First-principles data

crystal & symmetry & case & theory & remark & r²SCAN co-adsorption energy of adjacent H$_2$O fragments [eV] \\
\hline
hexagonal Zr$_2$SnN & No. 194 & (10$\bar{1}$0) surface plane & r2SCAN & on (10−10), O next to Zr, H to N & -0.63 \\
orthorhombic FeNi$_7$N & No. 51 & (001) surface plane & r2SCAN & on (001), O next to Ni, H to N & 0.29 \\
Au9Ti24N16 & Cm & (001) surface & r2SCAN & on the Au2Ti side of (001), next to Ti & -1.35 \\
triclinic Pb$_2$MgZn$_7$Sn$_2$O$_8$ & No. 1 & (001) surface plane & r2SCAN & on the MgO side of (001), O next to Mg, H to O & -1.57 \\
orthorhombic Ti$_2$GeSi$_3$ & No. 38 & (001) surface plane & r2SCAN & on the Si side of (001), O next to Si, H to Si and Ti & -0.78 \\
LaAgO2 & R-3m & (01-12) surface & r2SCAN & on (01−12), O next to La, H to O & -0.70 \\
monoclinic Ir$_3$O$_6$(O$_2$) & No. 14 & (100) surface plane & r2SCAN & on (100), next to O & -0.81 \\
Hf2TiC2 & C2/m & (010) surface & r2SCAN & on (010), O next to Hf, H to Hf and Ti & -3.38 \\
tetragonal Ru$_4$Zn$_2$SnGe & No. 123 & (112) surface plane & r2SCAN & on (112), O next to Ru and Zn, H to Ru & -0.62 \\
orthorhombic Cr$_3$O$_5$ & No. 63 & (1$\bar{1}$0) surface plane & r2SCAN & on (1−10), O next to Cr, H to O & -0.97 \\